Calculations on a (100) slab of monoclinic Sr3Mg2Zn7 (C2/m, monoclinic) (slab thickness = 14.0 Å) with r2SCAN yield a density of states within about 0.2 eV of the Fermi level of 0.552 states/eV per atom.
With r2SCAN, we obtain for Pt incorporated on the Au sublattice in tetragonal AuCu2In (I-4m2, tetragonal) (substituted fraction x = 1/9) a density of states within about 0.4 eV of the Fermi level of 0.294 states/eV per atom.
With HSE06, we obtain for F incorporated on the O sublattice (next to 6 Ba) in tetragonal Ba3NiO5 (I4/mcm, tetragonal) (substituted fraction x = 1/20) a density of states within about 0.4 eV of the Fermi level of 0.147 states/eV per atom, a spin polarisation near the Fermi level of -85.82 %, a net spin moment of the cell of 15 μB and a largest spin moment on one atom of 2.057 μB.
Calculations on a neutral Cu-on-Zr antisite (site 2 of 2) in orthorhombic ZrCuGa (Imm2, orthorhombic) (24-atom host supercell, chemical potentials taken from the elemental phases) with MS-B86bl (remark: doubtful: it includes the strain energy of another functional's geometry) yield a formation energy of 2.2 eV.
Calculations on Pd incorporated on the Ni sublattice in cubic NiSeS (P2_13, cubic) (substituted fraction x = 1/8) with HSE06 (remark: doubtful: it includes the strain energy of another functional's geometry) yield a substitution energy of 0.0 eV.
Calculations on a neutral Ti-on-Bi antisite in Ti7Bi (I4/mmm) (32-atom cell) with HSE06 yield a density of states within about 0.4 eV of the Fermi level of 0.807 states/eV per atom.
With rVV10, we obtain for a sheet of monoclinic Sb6SSe3Te5 (Cm, monoclinic) (1 ML) a cleavage energy of 0.4 J/m2.
With PET-OMat-S (machine-learned potential), we obtain for the (110) surface of HfTiNbSn (P4mm) (12.3 Å film) a surface energy of 1.5 J/m2.
With vdW-DF2, we obtain for Ag incorporated on the Al sublattice in delafossite copper aluminum oxide (R-3m, rhombohedral) (substituted fraction x = 1/16) a net spin moment of the cell of 2 μB and a largest spin moment on one atom of 0.627 μB.
With r²SCAN+rVV10, we obtain for a (100) slab of tetragonal BaMnCoP2 (I-4m2, tetragonal) (slab thickness = 3.8 Å) a density of states within about 0.2 eV of the Fermi level of 0.522 states/eV per atom, a spin polarisation near the Fermi level of -1.31 % and a largest spin moment on one atom of 3.749 μB.
With MACE-MPA-0 (machine-learned potential), we obtain for a (100) slab of monoclinic Ag8Al3 (C2/m, monoclinic) (slab thickness = 8.8 Å) a surface energy of 0.9 J/m2.
With PBEsol, we obtain for a (10-10) film of Hf2Ni4ZnGa (approx. thickness 10 Å, Pt instead of the outermost Ni) a work function of 4.3 eV.
Calculations on Se incorporated on the Ti sublattice in cubic titanium disulfide (Fd-3m, cubic) (substituted fraction x = 1/16) with PBEsol yield a lattice constant a of 9.656 Å, a mean distance from the doped site to its 6 nearest neighbours of 2.441 Å and a change in volume per atom of 1.174 %.
With r²SCAN+rVV10, we obtain for a (110) slab of cubic SrMgLaIn (F-43m, cubic) (slab thickness = 5.6 Å) a calculated band gap of 0.0 eV.
With r2SCAN, we obtain for a (110) slab of tetragonal V5Cr3 (P4/mmm, tetragonal) (slab thickness = 8.2 Å) a density of states within about 0.2 eV of the Fermi level of 1.025 states/eV per atom.
With rVV10, we obtain for N substituting for S (site 6 of 8) in TiSn3S8 (P3m1) (1 in 24) a net spin moment of the cell of 1 μB and a largest spin moment on one atom of 0.629 μB.
With PBEsol, we obtain for Sr incorporated on the Y sublattice in ThSi2-type yttrium disilicide (substituted fraction x = 1/10) a density of states within about 0.4 eV of the Fermi level of 0.429 states/eV per atom.
With r2SCAN, we obtain for rhombohedral Mg2ScAu4Al (R-3m, rhombohedral) a lattice constant a of 4.596 Å and a lattice constant c of 23.03 Å.
Calculations on Pt incorporated on the Rh sublattice (site 1 of 2) in cubic Ti6Rh7Al16 (Fm-3m, cubic) (substituted fraction x = 1/7) with LDA yield a density of states within about 0.4 eV of the Fermi level of 0.473 states/eV per atom.
Calculations on Bi incorporated on the Hg sublattice in stannite Cu2HgSiTe4 (substituted fraction x = 1/5) with HSE06 (remark: doubtful) yield a calculated widest gap near the Fermi level of 0.563 eV.
Calculations on a (001) slab of orthorhombic titanium monotelluride (TiTe) (Pnma, orthorhombic) (slab thickness = 10.0 Å) with LDA yield a density of states within about 0.2 eV of the Fermi level of 1.078 states/eV per atom.
With PBEsol, we obtain for a (110) slab of L21 YAu2In (slab thickness = 9.7 Å) a work function of 3.9 eV.
With rev-vdW-DF2, we obtain for monoclinic Mg2VBr6 (C2/m, monoclinic) a formation energy of -1.5 eV/atom.
Calculations on monoclinic ZrTeSe (Cm, monoclinic) with MACE-MPA-0 (machine-learned potential) yield a bulk modulus of 44 GPa.